Simulation summary

rock salt MgO, defect pair of the H interstitial and Mg-site B (H_{i}–B_{Mg}), charge +1, spin 1/2, about Cs symmetry, nucleus: Mg with 6 O at 2.07 to 2.12 Å, 4.69 Å from the atom with the most spin | HSE06 (remark: this charge is never the stable one) | magnesium-25 quadrupole coupling constant eQV_zz/h 2.89 MHz | quadrupolar asymmetry parameter η_Q 0.05 | N↑ − N↓ in the atom's Voronoi cell 0.013 electrons | local s-channel spin population (PAW-sphere projection) 0.003 electrons | p-projected spin magnetization within the atom's PAW sphere 0.003 electrons | N_d↑ − N_d↓ in the atom's PAW sphere 0.001 electrons